DFT results

When a (0001) slab of Ti₂P₃ (space group No. 166) (slab: large) is calculated with the study of adsorption in BEEF-vdW (on RPBE's structures), the Bayesian error estimate for the CO adsorption energy (BEEF-vdW) is 0.18 eV.

When a (001) slab of CsRuIr₂As₃ (space group No. 22) (slab: large) is calculated with the study of adsorption in BEEF-vdW (on RPBE's structures), the Bayesian error estimate for the CO adsorption energy (BEEF-vdW) is 0.20 eV.

When a (001) slab of Hf₂Os₃Ga₂ (space group No. 139) (slab: large) is calculated with the study of adsorption in BEEF-vdW (on RPBE's structures), the Bayesian error estimate for the CO adsorption energy (BEEF-vdW) is 0.46 eV.